| formula | symmetry | case | theory | remark | result | experimental value |
|---|---|---|---|---|---|---|
| NiAu₂ | Cmmm | Cmmm order | EAM (force field) | doubtful: it relaxed to a cell whose proportions differ from the given one's by over 8% | G_VRH 38.03 GPa; VRH Young's modulus 105.6 GPa; highest phonon frequency at q = 0 for the cell used in the calculation 175.0 cm^-1; relative energy vs. I4/mmm ordering 5.112 meV per atom; ν_VRH 0.388; longitudinal sound velocity vl (polycrystalline) 3.544 km/s | - |
| C6H16O14 | P-1 | -1.5% biaxial strain in the (001) plane | PET-MAD-S 1.6+D3(BJ) (machine-learned potential) | - | ΔE vs. the undeformed cell 0.741 meV per atom; ⟨σ∥⟩ (tension positive) -1.152 GPa | - |
| Sr2CaSe3 | Cmcm | +1.12% shear strain between [001] and [010] | DFT-HSE06 | - | calculated minimum direct band gap 2.747 eV; hole conductivity effective mass (directional harmonic mean) 0.387 m₀; ΔE vs. the undeformed cell 0.249 meV per atom; tangential stress 0.246 GPa | - |
| CoPtFe₆ | P-6m2 | - | DFT-r2SCAN | not the ground state | magnetic moment per atom 2.44 μB per atom | - |
| Au₅Cu₄Ge₂Sb | P3m1 | - | DFT-r2SCAN | doubtful: it includes the strain energy of another functional's geometry | heat of formation 0.10 eV/atom | - |
| NbTaAl | P63/mmc | - | DFT-PBEsol | - | bulk modulus B0 177 GPa | - |
| YNiAlGa | Cmc2₁ | - | PBEsol+DMFT | - | largest local d moment surviving at long times in the paramagnet 0.028 μ_B; max. instantaneous d moment 0.992 μ_B; mass enhancement factor 1.055 | - |
| hafnium triselenide | Cmcm | +1% biaxial strain in the (010) plane | HSE06+D3 | - | calculated minimum direct band gap 1.280 eV; ΔE vs. the undeformed cell 1.902 meV per atom; ⟨σ∥⟩ (tension positive) 1.302 GPa | - |
| Ca₂PdAu₃In₂ | P3m1 | - | TM | - | electronic density of states near the Fermi level (within about 0.2 eV) 0.481 states/eV per atom | - |
| C14H8Se2 | Pbca | - | DFT (LDA) | - | hole conductivity effective mass (directional harmonic mean) 1.812 m₀ | - |
| IrCuAl2 | Cmme | at 1.5 GPa | MN15-L | - | electronic density of states near the Fermi level (within about 0.2 eV) 0.074 states/eV per atom | - |
| Pb2CdBeTe4 | P3m1 | - | WC | - | electron effective mass m* 0.57 m₀ | - |
| KTaO3 | Pm-3m | started as P4mm | DFT-PBEsol | - | bulk modulus B0 204 GPa | bulk modulus = 230 GPa |
| Ta4NbGa3 | I4/mmm | - | DFT-HSE06 | - | electronic density of states near the Fermi level (within about 0.2 eV) 0.362 states/eV per atom | - |
| Ca2Ag2STeF2 | P4mm | - | r²SCAN+rVV10 | - | hole conductivity effective mass (directional harmonic mean) 0.659 m₀; G_VRH 31.68 GPa; VRH Young's modulus 82.36 GPa; single-crystal elastic constant C11 124.0 GPa; single-crystal elastic constant C12 42.74 GPa | - |
| CsCrP2S7 | C2 | - | r²SCAN+rVV10 | - | magnetic moment per atom 0.27 μB per atom | - |
| IrCo₂Ni₈ | C2/m | -3% uniaxial strain along [010] | DFT-PBEsol | - | electronic density of states near the Fermi level (within about 0.4 eV) 1.361 states/eV per atom; electron spin polarization in an energy window around EF -43.21 %; largest single-site spin moment (m_max) 1.732 μ_B; ΔE vs. the undeformed cell 5.148 meV per atom; stress along the uniaxial loading direction (positive for tension) -4.883 GPa | - |
| Sr4Ni3PtIn4 | Pm | - | MACE-MPA-0 (machine-learned potential) | - | lowest zone-center optical phonon frequency (negative if imaginary) 52.19 cm^-1 | - |
| Zr₃NbTi₂Ge₄ | Amm2 | +1.6% biaxial strain in the (100) plane | DFT-r2SCAN | - | longest Nb bond length in the first coordination shell 2.779 Å; lattice strain perpendicular to the (100) planes -1.418 % | - |
| Au₂Cu₃ | C2/m | - | PET-OMAD-S (machine-learned potential) | - | bulk modulus B0 155 GPa | - |
| MgCuZn₂Se₄ | I-42m | +1% uniaxial strain along [100] | AM05 | doubtful: the average over energy may be far from the value at the Fermi level itself, and can even change the other way | electronic density of states near the Fermi level (within about 0.2 eV) 0.647 states/eV per atom | - |
| La₂Mn₂O₅ | Pbam | +3% shear strain between [001] and [010] | DFT-r2SCAN | - | magnetic moment per atom 0.89 μB per atom | - |
| BaLa₂Nb₂O₉ | I4/mmm | - | vdW-DF-C09 | doubtful: it includes the strain energy of another functional's geometry | heat of formation -3.45 eV/atom | - |
| ordered Mg₀.₂₅Cd₀.₇₅Te | Pmm2 | - | DFT-HSE06 | - | calculated band gap Eg 1.90 eV | - |